Computed values

At the r2SCAN+rVV10 level, one Al atom on a free-standing h-BN monolayer with a four-atom vacancy (one N atom plus its three nearest neighbors removed) (remark: not checked against measurements; the atom falls into the opening, which then holds it; leaving the opening costs more) shows a permeation barrier across the sheet, referenced to the landing site of 0.00 eV.